Simulation summary

According to r2SCAN+rVV10, Cs2ZnInBi2 (space group Ibam) has a cell volume per atom of 38 Å³/atom.

At the r2SCAN+rVV10 level, La2Se2S (space group Pnma) shows a cell volume per atom of 27 Å³/atom.

According to HSE06 hybrid DFT, Sr4Ca2Pb2Mg3NiW4O24 (space group P-1) has a theoretical E_gap of 3.8 eV.

At the r2SCAN meta-GGA level, Al9O(TeO6)4(OH) (space group Cm) shows a magnetization M of 0.0 μB per atom.

According to r2SCAN meta-GGA, CdZn2F6 (space group P4_2/mnm) has a density ρ of 5.19 g/cm³, a decomposition energy ΔEd (compound minus competing phases) of 25 meV per atom and a cohesive energy per atom of 3.57 eV/atom.

At the r2SCAN meta-GGA level, ordered Sr0.5Ca0.5LaSbTe (space group I4/mmm) shows a cell volume per atom of 35 Å³/atom.

According to r2SCAN+rVV10, NaTiS4 (space group C2/c) has a cell volume per atom of 23 Å³/atom.

At the r2SCAN+U level, LiSr6La2V3O16 (space group C2/m) shows a shear modulus μ of 76 GPa and a Young's modulus of elasticity of 192 GPa.

At the r2SCAN meta-GGA level, TiV2O7 (space group C2/c) shows a theoretical E_gap of 2.6 eV.

At the HSE06 hybrid DFT level, ordered Cd0.5Zn0.5P2 (space group C222_1) shows a theoretical E_gap of 1.9 eV.

At the a calculation of effective masses (r2SCAN on HSE06's structure, without spin-orbit coupling) level, MgBe3S4 (space group P63mc) shows an electron effective mass for density of states calculations of 0.80 m0, a hole density-of-states effective mass of 2.38 m0, a mean hole effective mass mh* of 1.45 m0, a minimum CB to CB+1 separation ΔE_min around the CBM of 1.01 eV, a smallest principal value of the conduction-band effective mass tensor of 0.35 m0 and a m*e along the heaviest axis of 0.60 m0.

According to r2SCAN meta-GGA, Mn2FeN3 (space group P6_3/mmc) has a site magnetic moment (max.) of 3.32 Bohr magnetons, a saturation magnetization of 0.00 T, an abs((N_↑ − N_↓)/(N_↑ + N_↓)) at EF of 0.00 % and an energy of the lowest non-ferromagnetic order relative to the ferromagnetic state of -230 meV per magnetic atom.

At the GGA-PBEsol level, Tc3Ge (space group P4_2/mnm) shows an E_form of -0.1 eV/atom.

According to r2SCAN+U (on a learned potential's structures, which DFT didn't relax again where its forces were small, with any size correction from that potential's own relaxations), NiPdF6 (space group R-3) (remark: here with no correction for the supercell's size) has a 3D F vacancy migration barrier of 1.45 eV.

According to r2SCAN meta-GGA, TaMn6RuAs2 (space group P4mm) has a cell volume per atom of 15 Å³/atom.

According to r2SCAN meta-GGA, the (21-31) surface of Zr6Pd16Si7 (space group R3m) has an E_surf of 1.6 J/m².

According to HSE06, as a correction to r2SCAN+rVV10, the (201) surface of AgBe6Au11O24 (space group C2/m) has an IP_HSE06 of 9.16 eV and an EA (HSE06) of 6.80 eV.

According to r2SCAN meta-GGA, the (62-1) surface of MgPtAu4Sc2O8 (space group C2/m) (remark: may be polar) has an E_surf of 1.2 J/m².

According to r2SCAN meta-GGA, Ca4MnSi3 (space group I4/mcm) (elements: metals) has a lowest antisite pair formation energy of 0.50 eV.

According to r2SCAN+rVV10, ZnAl2SnP4 (space group I-4) has a density ρ of 3.52 g/cm³, a decomposition energy ΔEd (compound minus competing phases) of 1 meV per atom and a cohesive energy per atom of 3.85 eV/atom.

At the r2SCANh level, Ag8NbP7N16 (space group P-4) shows a density ρ of 6.33 g/cm³.

At the r2SCAN+rVV10 level, CaHf2N3 (space group P6_3/mmc) shows a magnetization M of 0.0 μB per atom.

At the r2SCAN meta-GGA level, the (100) perovskite YTiO3 surface (space group Pnma) shows an E_surf of 1.4 J/m².

According to HSE06 hybrid DFT, Cs2TcO3F3 (space group P6_3mc) has a theoretical Eg^dir of 4.61 eV.